amorphous HfO2 with 6.7 OH per nm², surface O atom (bonded to H and Hf, and to Al of the adsorbate; accepting an H bond from O; 2.0 Å below the adsorbate-free surface's top heavy atom) beside the adsorbed product of the step O-H* + AlMe2(OiPr) → O-AlMe(OiPr)* + CH4, coverage 0.84 per nm² by r²SCAN on r²SCAN+rVV10 geometries (remark: one small patch, and a learned potential made the glass; the product may have lower forms) -> Bader charge of O (ground state) -1.43 e, Bader charge of O (with the core hole, counting its charge) -0.86 e